First-principles data

LuAG (lutetium aluminum garnet); r2SCAN0; static εr: 10.8
CaGd₂O₄ (space group Pnma, No. 62); r2SCAN, with HSE06's ε∞; static εr: 25.7
MnFeGaO4 (space group Imma); r2SCAN+U, with HSE06's ε∞; static εr: 13.3
pyrochlore lanthanum zirconate; HSEsol; static εr: 27.0 [experimental value: static permittivity 25 (ceramic)]
Cu3PS4 (space group Pmn21); r²SCAN; static εr: 9.9
ZrV3O9 (space group C2/c); r2SCAN+U, with HSE06's ε∞; static εr: 14.9
ScPaS₄ (space group R3̄m, No. 166); r2SCANh; static εr: 37.3
sodium orthoantimonate (space group P2/c, No. 13); r2SCANh; static εr: 9.8
gamma-germanium(IV) nitride; r²SCAN; static εr: 14.8 [experimental value: Ge3N4 (amorphous): static permittivity 8 (film, vapor deposited, average over growth temperatures)]
defect chalcopyrite zinc indium telluride; HSE06; static εr: 11.0
BaSrY₄O₈ (space group Pmc2₁, No. 26); HSE06; static εr: 19.4
Ga₂SiTe (space group I4̄2d, No. 122); r2SCANh; static εr: 13.8